DFT results

## high-temperature cubic KClO4
DFT (r2SCAN) results
volumetric mass density: 2.22 g/cm^3
formation energy ΔEcp relative to the most competing phases: 104 meV per atom
cohesive energy (E_coh): 2.88 eV/atom
lab value: density = 2.177 g/cm³ (cubic, 613 K, X-ray density, X-ray powder diffraction)

## La3Ga5SiO14 (No. 143)
DFT (r2SCAN) results
volumetric mass density: 5.73 g/cm^3
formation energy ΔEcp relative to the most competing phases: 1 meV per atom
cohesive energy (E_coh): 5.87 eV/atom
lab value: La3Ga5SiO14 (langasite, P321): density = 5743 kg/m³ (single crystal)

## TlNi3O6 (No. 12)
DFT (r2SCAN) results
volumetric mass density: 6.77 g/cm^3
cohesive energy (E_coh): 4.27 eV/atom

## Pd3Ag6Au2 (No. 2)
DFT (r2SCAN) results
volumetric mass density: 12.38 g/cm^3
formation energy ΔEcp relative to the most competing phases: 11 meV per atom
cohesive energy (E_coh): 3.40 eV/atom
D(EF): 0.26 per eV per atom

## Bi3PS2 (No. 15)
r2SCAN+rVV10 results
volumetric mass density: 7.95 g/cm^3
formation energy ΔEcp relative to the most competing phases: 164 meV per atom
cohesive energy (E_coh): 2.98 eV/atom
D(EF): 0.41 per eV per atom

## mitrofanovite Pt3Te4
optB86b-vdW results
volumetric mass density: 10.92 g/cm^3
formation energy ΔEcp relative to the most competing phases: -6 meV per atom
D(EF): 0.31 per eV per atom

## CuAs2O6 (No. 12)
r2SCAN+U results
volumetric mass density: 5.76 g/cm^3
formation energy ΔEcp relative to the most competing phases: -16 meV per atom

## Sc3Fe (No. 63)
DFT (r2SCAN) results
volumetric mass density: 3.81 g/cm^3
formation energy ΔEcp relative to the most competing phases: 80 meV per atom
cohesive energy (E_coh): 4.17 eV/atom
D(EF): 0.74 per eV per atom

## NdP3O9 (No. 20)
DFT (r2SCAN) results
volumetric mass density: 3.61 g/cm^3
formation energy ΔEcp relative to the most competing phases: -12 meV per atom

## La3ZnO (No. 221)
r2SCAN+rVV10 results
volumetric mass density: 6.62 g/cm^3
formation energy ΔEcp relative to the most competing phases: 28 meV per atom
cohesive energy (E_coh): 4.79 eV/atom
D(EF): 0.64 per eV per atom

## (C2H7ON4)(C2N3) (No. 15)
r2SCAN+rVV10 results
volumetric mass density: 1.57 g/cm^3
formation energy ΔEcp relative to the most competing phases: 115 meV per atom
cohesive energy (E_coh): 4.62 eV/atom

## BaPrBi (No. 139)
DFT (r2SCAN) results
volumetric mass density: 6.77 g/cm^3
formation energy ΔEcp relative to the most competing phases: 27 meV per atom
D(EF): 0.84 per eV per atom

## Sc5SbTe4 (No. 71)
DFT (r2SCAN) results
volumetric mass density: 5.58 g/cm^3
formation energy ΔEcp relative to the most competing phases: 58 meV per atom
cohesive energy (E_coh): 4.42 eV/atom
D(EF): 0.67 per eV per atom

## (CH7N4)2(C3H2N8) (No. 4)
DFT (r2SCAN) results
volumetric mass density: 1.50 g/cm^3
formation energy ΔEcp relative to the most competing phases: 174 meV per atom
cohesive energy (E_coh): 4.15 eV/atom

## Hf3Nb2Ga3 (P63/mcm)
DFT (r2SCAN) results
volumetric mass density: 10.52 g/cm^3
formation energy ΔEcp relative to the most competing phases: -60 meV per atom
cohesive energy (E_coh): 5.59 eV/atom
D(EF): 0.36 per eV per atom

## orthorhombic CaZrO3
DFT (r2SCAN) results
volumetric mass density: 4.62 g/cm^3
formation energy ΔEcp relative to the most competing phases: -20 meV per atom
cohesive energy (E_coh): 6.84 eV/atom
lab value: density = 4.621 g/cm³ (perovskite type, X-ray cell volume)

## Sc2Zr2Co2In5 (No. 10)
DFT (r2SCAN) results
volumetric mass density: 7.16 g/cm^3
formation energy ΔEcp relative to the most competing phases: 0 meV per atom
cohesive energy (E_coh): 4.14 eV/atom
D(EF): 0.54 per eV per atom

## Os2Al3 (No. 139)
DFT (r2SCAN) results
volumetric mass density: 11.21 g/cm^3
cohesive energy (E_coh): 5.96 eV/atom
D(EF): 0.295 per eV per atom

## Sm4Ni3Rh (No. 25)
DFT (r2SCAN) results
volumetric mass density: 8.64 g/cm^3
formation energy ΔEcp relative to the most competing phases: 5 meV per atom
D(EF): 0.70 per eV per atom

## W2Si (I4/mcm)
DFT (r2SCAN) results
volumetric mass density: 15.20 g/cm^3
formation energy ΔEcp relative to the most competing phases: 21 meV per atom
cohesive energy (E_coh): 7.00 eV/atom
D(EF): 0.54 per eV per atom

## Na3MoO4 (Pmn21)
r2SCAN+U+rVV10 results
volumetric mass density: 3.39 g/cm^3
formation energy ΔEcp relative to the most competing phases: 72 meV per atom

## RhAuBi2 (No. 164)
DFT (r2SCAN) results
volumetric mass density: 12.71 g/cm^3
formation energy ΔEcp relative to the most competing phases: 54 meV per atom
cohesive energy (E_coh): 3.47 eV/atom
D(EF): 0.57 per eV per atom

## Sc2CO (No. 166)
r2SCAN+rVV10 results
volumetric mass density: 4.12 g/cm^3
formation energy ΔEcp relative to the most competing phases: 22 meV per atom
cohesive energy (E_coh): 6.92 eV/atom
D(EF): 0.03 per eV per atom

## Sc2Au3Ga5 (No. 36)
DFT (r2SCAN) results
volumetric mass density: 9.57 g/cm^3
formation energy ΔEcp relative to the most competing phases: 4 meV per atom
cohesive energy (E_coh): 3.81 eV/atom
D(EF): 0.25 per eV per atom